First-principles data

Formula; Symmetry; Case; Theory; Remark; Result
InScAsI; P-6m2; -; rev-vdW-DF2; -; electronic DOS in a window of about ±0.2 eV centered on the Fermi energy 0.439 states/eV per atom
Cd4SnSe5; I4/mmm; -; WC; -; electronic DOS in a window of about ±0.2 eV centered on the Fermi energy 0.145 states/eV per atom
Pb5C4Ge; R3m; pressurized to 6 GPa; DFT (LDA); -; electronic DOS in a window of about ±0.2 eV centered on the Fermi energy 0.196 states/eV per atom
WMo3N4; P-6m2; +1.2% shear strain between [11-20] and [1-100]; DFT-PBEsol; -; "electronic DOS in a window of about ±0.2 eV centered on the Fermi energy 0.360 states/eV per atom; E(ε) − E(0) 0.975 meV atom⁻¹; shear stress component 2.630 GPa"
MgSnGe2Sb4; Cm; -1.5% uniaxial strain along [010]; SCAN; -; electronic DOS in a window of about ±0.2 eV centered on the Fermi energy 0.356 states/eV per atom
CuCl2; P4/mmm; -; DFT (LDA); doubtful; electronic DOS in a window of about ±0.2 eV centered on the Fermi energy 0.586 states/eV per atom
NbWS2Te2; -; ultrathin sheet, -1% in-plane biaxial strain; DFT-PBEsol; -; electronic DOS in a window of about ±0.2 eV centered on the Fermi energy 0.832 states/eV per atom
tellurium(IV) oxide; P42/mnm; -; PW91; -; electronic DOS in a window of about ±0.2 eV centered on the Fermi energy 0.042 states/eV per atom
ferrous selenide; P63mc; -; r2SCAN+rVV10; -; "electronic DOS in a window of about ±0.2 eV centered on the Fermi energy 0.901 states/eV per atom; average Fermi velocity 3.054 10⁵ m/s; spin polarisation in the vicinity of the Fermi level -38.70 %; largest local magnetic moment (spin contribution) 2.703 μB"
NbWAsP3; Cm; -; revPBE; -; electronic DOS in a window of about ±0.2 eV centered on the Fermi energy 0.403 states/eV per atom
VFe3N; Pm-3m; -; DFT-PBE; doubtful; "electronic DOS in a window of about ±0.2 eV centered on the Fermi energy 1.115 states/eV per atom; spin polarisation in the vicinity of the Fermi level -0.57 %; largest local magnetic moment (spin contribution) 1.732 μB"
ordered ReS0.5Se1.5; -; ultrathin sheet, constrained to the W2SSe3 lattice; DFT (r2SCAN); -; electronic DOS in a window of about ±0.2 eV centered on the Fermi energy 0.325 states/eV per atom
osmium; P63/mmc; (11-20)-plane biaxial strain: +3%; DFT (r2SCAN); -; "electronic DOS in a window of about ±0.2 eV centered on the Fermi energy 0.630 states/eV per atom; average Fermi velocity 7.650 10⁵ m/s; E(ε) − E(0) 68.84 meV atom⁻¹; mean in-plane stress σ_∥ (positive = tensile) 24.74 GPa"
AgNiAsCl; R3m; +1.5% biaxial strain in the (0001) plane, other dimensions held; vdW-DF-cx; -; "electronic DOS in a window of about ±0.2 eV centered on the Fermi energy 0.715 states/eV per atom; average Fermi velocity 2.653 10⁵ m/s; E(ε) − E(0) 3.713 meV atom⁻¹; mean in-plane stress σ_∥ (positive = tensile) 1.889 GPa"
Pb3Si5; P3m1; -; DFT (LDA); -; electronic DOS in a window of about ±0.2 eV centered on the Fermi energy 0.264 states/eV per atom
ordered Ta0.25Nb0.75P; R-3m; -; DFT (r2SCAN); -; electronic DOS in a window of about ±0.2 eV centered on the Fermi energy 0.722 states/eV per atom
monoclinic cobalt monogermanide; -; applied [010]–[100] shear of +4.5%; DFT (r2SCAN); -; electronic DOS in a window of about ±0.2 eV centered on the Fermi energy 0.525 states/eV per atom
NbTaC; R3m; -; MS2; -; "electronic DOS in a window of about ±0.2 eV centered on the Fermi energy 0.639 states/eV per atom; average Fermi velocity 3.754 10⁵ m/s"
InHF; F-43m; -; DFT (LDA); -; "electronic DOS in a window of about ±0.2 eV centered on the Fermi energy 0.517 states/eV per atom; average Fermi velocity 3.489 10⁵ m/s"
Sn3As2; Pn-3m; pressurized to 0.5 GPa; WC; doubtful: the k-mesh, or the interpolation on it, may be too coarse; electronic DOS in a window of about ±0.2 eV centered on the Fermi energy 0.273 states/eV per atom
NbW3Mo2; Amm2; under uniaxial strain of +2.25% in the [010] direction, other dimensions fixed; rSCAN; doubtful: the k-mesh, or the interpolation on it, may be too coarse; electronic DOS in a window of about ±0.2 eV centered on the Fermi energy 0.422 states/eV per atom
MnCoB2; P21/m; -; DFT-PBEsol; -; "electronic DOS in a window of about ±0.2 eV centered on the Fermi energy 0.661 states/eV per atom; spin polarisation in the vicinity of the Fermi level -45.43 %; largest local magnetic moment (spin contribution) 1.502 μB"
Ti2NF2I; Pmmm; -; DFT (LDA); -; electronic DOS in a window of about ±0.2 eV centered on the Fermi energy 0.388 states/eV per atom
Sc3CoC4; Immm; +2% biaxial strain in the (001) plane, other dimensions held; DFT (LDA); doubtful: the k-mesh, or the interpolation on it, may be too coarse; electronic DOS in a window of about ±0.2 eV centered on the Fermi energy 0.424 states/eV per atom